Compound, Symmetry, System, Functional, Remark, Result
GaAs, F-43m, "C on Ga's site at the antiphase boundary on (110), after sliding sideways from the ideal structure, charge +1", r2SCAN (VASP), -, carbon Bader net charge at the nearest site to the fault plane -0.9 e; minimum C–As separation for the site nearest the fault plane 2.099 angstrom; off-center displacement of C at the site closest to the fault plane 0.06 angstrom; Bader charge of C far from the fault -0.8 e; distance from C to its nearest As neighbor in the bulk-like region far from the fault 2.106 angstrom; distance of the C atom from its ideal site in the bulk-like region far from the fault 0.02 angstrom
clean Si(100)-p(2×2) with buckled dimers, -, "C atom (in C5H7O; bonded to 2 C, and to Si of the surface) of reacted acetylacetone (enol) (split into C5H7O (on Si) and OH (on Si)), surface concentration Γ = 0.85 nm⁻²", r2SCAN on r2SCAN+rVV10 geometries, other products may be lower, Bader effective charge of carbon in the ground state -0.71 e
bare C54-TiSi2(001), -, "C atom (bonded to H and 2 C, and to Si of the surface) of intact adsorbed pyrrole, coverage 0.64 per nm²", r2SCAN on r2SCAN+rVV10 geometries, "the thin slab distorts; the surface is metastable, as it has a lower form", Bader effective charge of carbon in the ground state -0.55 e; q_Bader(C) with the core hole (hole charge included) -1.27 e; extra electrons in the adsorbate's Bader volumes with the core hole relative to the ground state (overestimate of charge transfer) 0.53
a-SiO2 with OH coverage of 4.1 nm⁻², -, "C atom (in a molecule with no bond to the surface; bonded to H, 2 C and Ru; C-C 1.42 Å, C-Ru 2.22 Å; one of 6 alike) of intact adsorbed (benzene)(1,3-cyclohexadiene)ruthenium, surface concentration Γ = 0.69 nm⁻²", r2SCAN on r2SCAN+rVV10 geometries, "one small patch, and a learned potential made the glass; the surface is metastable, as it has a lower form", Bader effective charge of carbon in the ground state -0.12 e; q_Bader(C) with the core hole (hole charge included) -1.26 e; extra electrons in the adsorbate's Bader volumes with the core hole relative to the ground state (overestimate of charge transfer) 0.07; difference between the highest and lowest initial-state C 1s shifts of like atoms 0.20 eV
4H-silicon carbide, -, "pair made of a Si-on-C antisite defect and the C vacancy, 4H polytype, charge 0, on the C site with 4 Si at 1.89 Å and the C site with 4 Si at 1.88 to 1.90 Å, atom: C with 4 Si at 1.90 to 1.97 Å, 2.9 Å from the defect", r2SCAN, leaves out electrons in basins with no nucleus, ground-state partial charge on carbon from Bader analysis -2.65 e; Δq_Bader(C) relative to the pristine bulk 0.08 e
"OH-terminated m-HfO2(-111) (terminal OH: 2.3 nm⁻², bridging OH: 2.3 nm⁻²)", -, "C atom (bonded to O and Mo, and to O of the surface) of intact adsorbed Mo(CO)6, surface concentration Γ = 0.76 nm⁻²", r2SCAN on r2SCAN+rVV10 geometries, "a bond of the surface opens; less sure, as electrons probably drifted into a level that the hole pulls down", q_Bader(C) with the core hole (hole charge included) 0.38 e; extra electrons in the adsorbate's Bader volumes with the core hole relative to the ground state (overestimate of charge transfer) 0.71
germanium-I, -, "pair made of an As substitutional and a C substitutional, at the measured lattice, charge -1, atom: C with 3 Ge at 1.95 to 1.96 Å, part of the defect", r2SCAN, -, ground-state partial charge on carbon from Bader analysis -1.23 e
"orthorhombic Hf0.5Zr0.5O2 slab between the (111) surfaces of two TiN electrodes, with a further 5.6 O atoms per square nanometre", -, added C atom (bonded to 3 Ti at 2.08 to 2.21 Å and 2 Hf at 2.12 to 2.24 Å; 1.4 Å outside the electrode's outer plane that the polarization points towards) at C on O's site (1.4 Å outside the electrode's outer plane that the polarization points towards) in a stack, r2SCAN, one small model of the interface; the oxide has a head-to-head domain wall, Bader atomic charge QB(C) in the electronic ground state -2.01 e
clean Ru(0001), -, "C atom (bonded to 3 H, and to 3 Ru of the surface) of intact adsorbed CH3, surface concentration Γ = 0.99 nm⁻²", r2SCAN on r2SCAN+rVV10 geometries, -, Bader effective charge of carbon in the ground state -0.40 e; q_Bader(C) with the core hole (hole charge included) -1.20 e; extra electrons in the adsorbate's Bader volumes with the core hole relative to the ground state (overestimate of charge transfer) 0.67
indium antimonide, #216, "C substituting for In at an intrinsic stacking fault (ISF) on (111), defect charge of +1", r2SCAN (VASP), -, carbon Bader net charge at the nearest site to the fault plane -1.0 e; minimum C–Sb separation for the site nearest the fault plane 2.312 angstrom; off-center displacement of C at the site closest to the fault plane 0.05 angstrom; Bader charge of C far from the fault -1.0 e; distance from C to its nearest Sb neighbor in the bulk-like region far from the fault 2.323 angstrom; distance of the C atom from its ideal site in the bulk-like region far from the fault 0.01 angstrom
clean Mo(110), -, "C atom (bonded to 3 F and C; C-F 1.34 to 1.36 Å, C-C 1.51 Å) of intact adsorbed hexafluoroacetylacetone (enol), surface concentration Γ = 0.89 nm⁻²", r2SCAN on r2SCAN+rVV10 geometries, -, Bader effective charge of carbon in the ground state 1.80 e; q_Bader(C) with the core hole (hole charge included) 0.81 e; extra electrons in the adsorbate's Bader volumes with the core hole relative to the ground state (overestimate of charge transfer) 0.65
bare m-ZrO2(-111) surface, -, "C atom (bonded to H and 2 C) of intact adsorbed hexafluoroacetylacetone (enol), surface concentration Γ = 0.75 nm⁻²", r2SCAN on r2SCAN+rVV10 geometries, "at best metastable, as a reacted form is lower", Bader effective charge of carbon in the ground state 0.11 e; q_Bader(C) with the core hole (hole charge included) -1.19 e; extra electrons in the adsorbate's Bader volumes with the core hole relative to the ground state (overestimate of charge transfer) 0.22
"Si3N4(0001) (β phase, NH2: 6.0 nm⁻², NH: 6.0 nm⁻²)", -, "C atom (in C8H10O2Ru; bonded to O and Ru; one of 2 alike) of the adsorbed product of the step Ru(dmbd)(CO)3 → Ru(dmbd)(CO)2* + CO (dmbd = 2,3-dimethylbutadiene), surface concentration Γ = 0.67 nm⁻²", r2SCAN on r2SCAN+rVV10 geometries, the product may have lower forms, Bader effective charge of carbon in the ground state 0.91 e; q_Bader(C) with the core hole (hole charge included) 0.34 e; extra electrons in the adsorbate's Bader volumes with the core hole relative to the ground state (overestimate of charge transfer) 0.14; difference between the highest and lowest initial-state C 1s shifts of like atoms 0.14 eV
a-Al2O3 with OH coverage of 7.2 nm⁻², -, "C atom (bonded to O and 2 C; C-O 1.25 Å, C-C 1.39 to 1.54 Å) of intact adsorbed hexafluoroacetylacetone (enol), surface concentration Γ = 0.90 nm⁻²", r2SCAN on r2SCAN+rVV10 geometries, "one small patch, and a learned potential made the glass; the surface is metastable, as it has a lower form", Bader effective charge of carbon in the ground state 0.79 e
clean Rh(111), -, "C atom (in C2H5Zn; bonded to 3 H and C) of reacted ZnEt2 (split into C2H5Zn (on Rh) and C2H5 (on Rh)), surface concentration Γ = 1.01 nm⁻²", r2SCAN on r2SCAN+rVV10 geometries, "other products may be lower; the hole is probably overscreened in this small cell; a charge-transfer final state, so the main line may lie higher", q_Bader(C) with the core hole (hole charge included) -1.10 e; extra electrons in the adsorbate's Bader volumes with the core hole relative to the ground state (overestimate of charge transfer) 0.57
gaseous propene, -, "C atom (bonded to 2 H and C), in the isolated-molecule limit", r2SCAN on r2SCAN+rVV10 geometries, -, Bader effective charge of carbon in the ground state 0.07 e; q_Bader(C) with the core hole (hole charge included) -1.22 e
NiAl(110) (clean surface), -, "C atom (bonded to 2 O and C, and to Ni of the surface) of intact adsorbed CF3COOH, surface concentration Γ = 1.08 nm⁻²", r2SCAN on r2SCAN+rVV10 geometries, -, Bader effective charge of carbon in the ground state 0.84 e; q_Bader(C) with the core hole (hole charge included) -0.01 e; extra electrons in the adsorbate's Bader volumes with the core hole relative to the ground state (overestimate of charge transfer) 0.67
clean Cu(111), -, "C atom (in C4H13AlN; bonded to 3 H and N; one of 2 alike) of reacted AlH3(NEtMe2) (split into C4H13AlN (on Cu) and H (on Cu)), surface concentration Γ = 1.14 nm⁻²", r2SCAN on r2SCAN+rVV10 geometries, other products may be lower; the hole is probably overscreened in this small cell, q_Bader(C) with the core hole (hole charge included) -0.81 e; extra electrons in the adsorbate's Bader volumes with the core hole relative to the ground state (overestimate of charge transfer) 0.53
"gaseous (N,N'-diisopropylacetamidinato)copper dimer ([Cu(iPr-amd)]2)", -, "C atom (bonded to H, N and 2 C; one of 4 alike), in the isolated-molecule limit", r2SCAN on r2SCAN+rVV10 geometries, -, Bader effective charge of carbon in the ground state 0.45 e; q_Bader(C) with the core hole (hole charge included) -0.72 e
clean Co(0001), -, "C atom (bonded to H, O and 2 C) of intact adsorbed iPrOH, surface concentration Γ = 1.19 nm⁻²", r2SCAN on r2SCAN+rVV10 geometries, -, Bader effective charge of carbon in the ground state 0.44 e; q_Bader(C) with the core hole (hole charge included) -0.63 e; extra electrons in the adsorbate's Bader volumes with the core hole relative to the ground state (overestimate of charge transfer) 0.39
"Ir(111), with a quarter layer of O in fcc hollows (2×2)", -, "C atom (bonded to H and 2 C, and to O of the surface) of intact adsorbed benzene, coverage 0.98 per nm²", r2SCAN on r2SCAN+rVV10 geometries, a bond of the surface opens, Bader effective charge of carbon in the ground state 0.63 e; q_Bader(C) with the core hole (hole charge included) -0.53 e; extra electrons in the adsorbate's Bader volumes with the core hole relative to the ground state (overestimate of charge transfer) 1.13
gaseous (bis(trimethylsilyl)amido)diethylindium (InEt2(hmds)), -, "C atom (bonded to 3 H and Si; C-Si 1.89 Å; one of 2 alike), in the isolated-molecule limit", r2SCAN on r2SCAN+rVV10 geometries, -, Bader effective charge of carbon in the ground state -0.63 e; q_Bader(C) with the core hole (hole charge included) -1.37 e
HfZrO4, Pc, "C on O's site next to F on O's site, polar orthorhombic phase, Hf and Zr in alternate (001) planes, charge -3, on the O site with 2 Hf at 2.12 to 2.24 Å and 2 Zr at 2.15 to 2.26 Å and the O site with 2 Hf at 2.04 to 2.13 Å and 1 Zr at 2.17 Å, atom: C with 2 Hf at 2.10 to 2.11 Å, 2 Zr at 2.11 to 2.13 Å and 3 O at 2.66 to 2.72 Å, part of the defect", r2SCAN, -, ground-state partial charge on carbon from Bader analysis -1.82 e
clean CoSi2(111) surface with Si–Co–Si trilayer termination, -, "C atom (bonded to H, N and C, and to Si of the surface) of intact adsorbed pyrrole, surface concentration Γ = 0.91 nm⁻²", r2SCAN on r2SCAN+rVV10 geometries, -, Bader effective charge of carbon in the ground state -0.02 e; q_Bader(C) with the core hole (hole charge included) -0.92 e; extra electrons in the adsorbate's Bader volumes with the core hole relative to the ground state (overestimate of charge transfer) 0.63